Computed values

r²SCAN+rVV10 predicts that a neutral fluorine vacancy ($\mathrm{V_{F}}$) (site 1 of 3) in ZnMn$_3$F$_8$ (C222, no. 21) (simulation box of 36 atoms) (remark: not the ground state) has a cell spin magnetic moment of 44 Bohr magnetons and a largest local magnetic moment (spin contribution) of 4.442 Bohr magnetons.

r²SCAN+D3(BJ) gives Cd substituting for V in TiVCl6 (C2/m) (1 in 4) a cell spin magnetic moment of 3 Bohr magnetons and a largest local magnetic moment (spin contribution) of 2.228 Bohr magnetons.

r2SCAN gives a sulfur atom occupying a nitrogen lattice site ($\mathrm{S_{N}}$) (site 2 of 2) in MgCN$_2$ (Pnma, no. 62) (sublattice concentration 1/16) a cell spin magnetic moment of 1 Bohr magnetons and a largest local magnetic moment (spin contribution) of 0.167 Bohr magnetons.

LDA gives a fluorine atom occupying an oxygen lattice site ($\mathrm{F_{O}}$) (site 3 of 3) in Y$_3$PO$_3$ (P-1, no. 2) (sublattice concentration 1/12) (remark: doubtful) a cell spin magnetic moment of 0.484 Bohr magnetons and a largest local magnetic moment (spin contribution) of 0.040 Bohr magnetons.

r²SCAN+rVV10 predicts that a neutral interstitial oxygen atom ($\mathrm{O_{i}}$) in MnSb$_4$Se$_7$ (C2/m, no. 12) (simulation box of 36 atoms) (remark: not the ground state; doubtful: the moment doesn't fit the electron count, so bands are partly filled on this k-mesh) has a cell spin magnetic moment of 13.5 Bohr magnetons and a largest local magnetic moment (spin contribution) of 4.387 Bohr magnetons.

SCAN gives a neutral indium vacancy ($\mathrm{V_{In}}$) in Al$_2$GaInN$_4$ (I-42m, no. 121) (simulation box of 40 atoms) a cell spin magnetic moment of 3 Bohr magnetons and a largest local magnetic moment (spin contribution) of 0.481 Bohr magnetons.

r²SCAN+D3(BJ) gives a neutral zinc vacancy ($\mathrm{V_{Zn}}$) in ZnHg$_2$O$_3$ (Cmc2$_1$, no. 36) (simulation box of 36 atoms) (remark: doubtful: the moment doesn't fit the electron count, so bands are partly filled on this k-mesh) a cell spin magnetic moment of 0.831 Bohr magnetons and a largest local magnetic moment (spin contribution) of 0.193 Bohr magnetons.

PBEsol predicts that an arsenic atom occupying a selenium lattice site ($\mathrm{As_{Se}}$) (site 2 of 3) in La$_2$Cs$_2$SSe$_3$ (P3m1, no. 156) (doped with 8.33% arsenic) has a cell spin magnetic moment of 1 Bohr magnetons and a largest local magnetic moment (spin contribution) of 0.497 Bohr magnetons.

PBEsol gives a neutral barium vacancy ($\mathrm{V_{Ba}}$) (site 2 of 2) in Ti$_2$HfBa$_3$O$_9$ (P-3m1, no. 164) (simulation box of 30 atoms) (remark: doubtful: the moment doesn't fit the electron count, so bands are partly filled on this k-mesh) a cell spin magnetic moment of 1.89 Bohr magnetons and a largest local magnetic moment (spin contribution) of 0.287 Bohr magnetons.

r2SCAN gives neutral interstitial hydrogen ($\mathrm{H_{i}}$) in HCrO$_2$ (Cc, no. 9) (simulation box of 32 atoms) (remark: doubtful) a cell spin magnetic moment of 0.414 Bohr magnetons and a largest local magnetic moment (spin contribution) of 2.821 Bohr magnetons.

HSE06 gives a neutral Be vacancy in BeCu2I4 (I-42m) (35-atom cell) (remark: doubtful) a cell spin magnetic moment of 2 Bohr magnetons.

r2SCAN gives neutral interstitial technetium ($\mathrm{Tc_{i}}$) in TcKCl$_3$ (Cc, no. 9) (simulation box of 40 atoms) a cell spin magnetic moment of 1 Bohr magnetons and a largest local magnetic moment (spin contribution) of 0.821 Bohr magnetons.

r²SCAN+rVV10 predicts that a platinum atom occupying a silver lattice site ($\mathrm{Pt_{Ag}}$) in AgGeTaO$_5$ (C2/c, no. 15) (sublattice concentration 1/4) has a cell spin magnetic moment of 1 Bohr magnetons and a largest local magnetic moment (spin contribution) of 0.680 Bohr magnetons.

PBEsol predicts that Pb substituting for Eu in KEuPdO3 (C2/m) (1 in 6) (remark: doubtful) has a cell spin magnetic moment of 30.69 Bohr magnetons and a largest local magnetic moment (spin contribution) of 6.168 Bohr magnetons.

r2SCAN predicts that neutral interstitial arsenic ($\mathrm{As_{i}}$) in Al$_7$As$_6$Sb (R3m, no. 160) (simulation box of 42 atoms) has a cell spin magnetic moment of 1 Bohr magnetons and a largest local magnetic moment (spin contribution) of 0.305 Bohr magnetons.

HSE06 predicts that Cd$_7$MnAs$_{16}$ (C2, no. 5) (mid pair) has a cell spin magnetic moment of 10 Bohr magnetons, a largest local magnetic moment (spin contribution) of 4.604 Bohr magnetons and a pair interaction energy E$_{int}$ (negative values indicate attraction) of -0.015 eV.

PBEsol gives a neutral silicon vacancy ($\mathrm{V_{Si}}$) in Ca$_3$SiO$_5$ (P6$_3$mc, no. 186) (simulation box of 36 atoms) (remark: doubtful: two programs disagree under PBEsol) a cell spin magnetic moment of 2 Bohr magnetons.

LDA predicts that an arsenic atom occupying a sulfur lattice site ($\mathrm{As_{S}}$) (next to 2 Ac, 3 Na and 1 Y) in YAcNa$_2$S$_4$ (P2/m, no. 10) (sublattice concentration 1/16) has a cell spin magnetic moment of 1.002 Bohr magnetons.

r2SCAN predicts that C substituting for P in KPbP (P63mc) (25% C) has a cell spin magnetic moment of 1 Bohr magnetons.

OFR2 gives a neutral Y vacancy in YSc4AlN6 (P3m1) (48-atom cell) (remark: doubtful: the moment doesn't fit the electron count, so bands are partly filled on this k-mesh) a cell spin magnetic moment of 1.367 Bohr magnetons and a largest local magnetic moment (spin contribution) of 0.131 Bohr magnetons.

r2SCAN predicts that an iron atom occupying a gallium lattice site ($\mathrm{Fe_{Ga}}$) in wurtzite GaP (P6$_3$mc, no. 186) (sublattice concentration 1/18) has a cell spin magnetic moment of 5.002 Bohr magnetons and a largest local magnetic moment (spin contribution) of 3.568 Bohr magnetons.

r²SCAN+D3(BJ) gives a lead atom occupying a gallium lattice site ($\mathrm{Pb_{Ga}}$) (site 4 of 5) in Ga$_5$In$_3$Se$_8$ (P3m1, no. 156) (sublattice concentration 1/15) (remark: doubtful) a cell spin magnetic moment of 0.333 Bohr magnetons and a largest local magnetic moment (spin contribution) of 0.046 Bohr magnetons.

PBEsol gives a neutral indium vacancy ($\mathrm{V_{In}}$) (site 4 of 4) in In$_7$NP$_6$ (Imm2, no. 44) (simulation box of 28 atoms) (remark: doubtful: the moment doesn't fit the electron count, so bands are partly filled on this k-mesh) a cell spin magnetic moment of 0.889 Bohr magnetons and a largest local magnetic moment (spin contribution) of 0.347 Bohr magnetons.

TASK gives Ir substituting for Hf in HfSiO4 (I41/amd) (1 in 8) a cell spin magnetic moment of 0.996 Bohr magnetons and a largest local magnetic moment (spin contribution) of 0.702 Bohr magnetons.